First-principles data

Formula	System	Theory	Remark	E_a [eV]	Backward barrier from an intermediate [eV]	Overall kinetic barrier for reaction and desorption (largest cumulative climb between any state and a later one) [eV]
otherwise clean 2×1 Si₀.₇₅Ge₀.₂₅(001)	reaction Cl* + H* → HCl(g) (recombinative desorption) at the two atoms of one dimer (Si-Cl and Si-H), A = 2.41 nm² per surface cell	r2SCAN+rVV10	this method missed its lab check on barriers; a higher saddle may lie on the way; one random arrangement of the alloy; the saddle may be that of another motion; the surface rearranged as it relaxed	2.56	0.92	2.88